compound & functional & remark & result \\
\hline
melt-quenched amorphous Sb₂₅Te₂₁Se₅₄ & r2SCAN+rVV10 & a learned potential made the glass & harmonic vibrational heat capacity per unit mass at 500 K 0.247 J/(g K); harmonic vibrational heat capacity per unit mass at 600 K 0.248 J/(g K) \\
amorphous Sb36Ge28S19Te17 & r2SCAN+rVV10 & a learned potential made the glass & harmonic vibrational heat capacity per unit mass at 500 K 0.266 J/(g K); harmonic vibrational heat capacity per unit mass at 600 K 0.268 J/(g K) \\
melt-quenched amorphous In₁₅Se₆₆S₁₉ & r2SCAN+rVV10 & a learned potential made the glass & harmonic vibrational heat capacity per unit mass at 100 K 0.230 J/(g K); harmonic vibrational heat capacity per unit mass at 150 K 0.273 J/(g K); harmonic vibrational heat capacity per unit mass at 200 K 0.294 J/(g K); harmonic vibrational heat capacity per unit mass at 250 K 0.306 J/(g K); harmonic vibrational heat capacity per unit mass at 300 K 0.313 J/(g K); harmonic vibrational heat capacity per unit mass at 400 K 0.320 J/(g K) \\
melt-quenched amorphous Ge₁₇Te₄₅Se₃₈ & r2SCAN+rVV10 & a learned potential made the glass & harmonic vibrational heat capacity per unit mass at 500 K 0.246 J/(g K); harmonic vibrational heat capacity per unit mass at 600 K 0.247 J/(g K) \\
melt-quenched amorphous Si₄₈N₅₂ (at.%, 2.539 g/cm3) & r2SCAN+rVV10 & a learned potential made the glass & harmonic vibrational heat capacity per unit mass at 500 K 0.957 J/(g K); harmonic vibrational heat capacity per unit mass at 600 K 1.02 J/(g K) \\
melt-quenched amorphous Sn₅Ge₅₀Sb₁₀Te₃₅ & r2SCAN+rVV10 & a learned potential made the glass & harmonic vibrational heat capacity per unit mass at 500 K 0.248 J/(g K); harmonic vibrational heat capacity per unit mass at 600 K 0.249 J/(g K) \\
a-W₅₆Cu₃₉P₅ & r²SCAN & a learned potential made the glass; some cells are partly ordered & harmonic vibrational heat capacity per unit mass at 500 K 0.189 J/(g K); harmonic vibrational heat capacity per unit mass at 600 K 0.190 J/(g K) \\
a-Ni₈₂Si₆B₆P₆ & r²SCAN & a learned potential made the glass & harmonic vibrational heat capacity per unit mass at 100 K 0.237 J/(g K); harmonic vibrational heat capacity per unit mass at 150 K 0.326 J/(g K); harmonic vibrational heat capacity per unit mass at 200 K 0.377 J/(g K); harmonic vibrational heat capacity per unit mass at 250 K 0.407 J/(g K); harmonic vibrational heat capacity per unit mass at 300 K 0.425 J/(g K); harmonic vibrational heat capacity per unit mass at 400 K 0.446 J/(g K) \\
melt-quenched amorphous Hf₀.₃₄Al₀.₃₁Si₀.₂₉La₀.₀₆O₁.₄₈₃N₀.₂₂₂ & r2SCAN+rVV10 & a learned potential made the glass & harmonic vibrational heat capacity per unit mass at 100 K 0.150 J/(g K); harmonic vibrational heat capacity per unit mass at 150 K 0.234 J/(g K); harmonic vibrational heat capacity per unit mass at 200 K 0.304 J/(g K); harmonic vibrational heat capacity per unit mass at 250 K 0.361 J/(g K); harmonic vibrational heat capacity per unit mass at 300 K 0.405 J/(g K); harmonic vibrational heat capacity per unit mass at 400 K 0.467 J/(g K) \\
melt-quenched amorphous (Ga₂O₃)₀.₃₅₁(GeO₂)₀.₃₇₈(WO₃)₀.₂₇ & r2SCAN+rVV10 & a learned potential made the glass; the cells have voids & harmonic vibrational heat capacity per unit mass at 100 K 0.189 J/(g K); harmonic vibrational heat capacity per unit mass at 150 K 0.272 J/(g K); harmonic vibrational heat capacity per unit mass at 200 K 0.336 J/(g K); harmonic vibrational heat capacity per unit mass at 250 K 0.386 J/(g K); harmonic vibrational heat capacity per unit mass at 300 K 0.425 J/(g K); harmonic vibrational heat capacity per unit mass at 400 K 0.478 J/(g K) \\
amorphous In36Zn36Sn28 oxide & r2SCAN+rVV10 & a learned potential made the glass & harmonic vibrational heat capacity per unit mass at 100 K 0.181 J/(g K); harmonic vibrational heat capacity per unit mass at 150 K 0.260 J/(g K); harmonic vibrational heat capacity per unit mass at 200 K 0.321 J/(g K); harmonic vibrational heat capacity per unit mass at 250 K 0.366 J/(g K); harmonic vibrational heat capacity per unit mass at 300 K 0.397 J/(g K); harmonic vibrational heat capacity per unit mass at 400 K 0.437 J/(g K) \\
melt-quenched amorphous (HfO₂)₀.₉(BaO)₀.₁ & r2SCAN+rVV10 & a learned potential made the glass & harmonic vibrational heat capacity per unit mass at 500 K 0.317 J/(g K); harmonic vibrational heat capacity per unit mass at 600 K 0.327 J/(g K) \\